Within HSE06 on r²SCAN geometries, an O atom (bonded to 2 In, 1 Ga and 1 Zn at 1.95 to 2.27 Å) in a-In–Ga–Zn–O with cation ratio In:Ga:Zn = 1:3:6 (sample 2, generated by quenching, no defect introduced) (remark: such values missed their lab check; a learned potential made the glass) is found to have a quadrupole coupling C_Q of ¹⁷O of 2.36 MHz.